Compound; Space group; Case; Method; Remark; Theoretical gap at face [eV]
Y2VO5; C2/c, #15; (001) facet, terminated by YO over O; r²SCAN+U; -; 1.17
aluminum trichloride; C2/m, #12; (010) facet, terminated by 2 Cl over Al; r²SCAN+rVV10; -; 4.87
zinc diselenite; C2/c, #15; (010) facet, terminated by 2 O over ZnO; r2SCAN; -; 3.29
RbPrTe4; P4/nbm, #125; (100) facet, terminated by 2 Te over RbPr; r²SCAN+rVV10; 4f levels left out; 0.47
tantalum(V) oxide; Pbam, #55; (021) facet, terminated by O over TaO; r2SCAN; -; 3.22
TlTmS2; R-3m, #166; (10-14) facet, terminated by S over TlTm; r²SCAN+rVV10; 4f levels left out; 1.53
Ba2MnB6O12; R-3, #148; (10-11) facet, terminated by O over O; r²SCAN+U; -; 3.96
Ba2LaInTe5; Cmc2_1, #36; (100) facet, terminated by Ba2LaInTe5 over Ba2LaInTe5; r²SCAN+rVV10; -; 0.80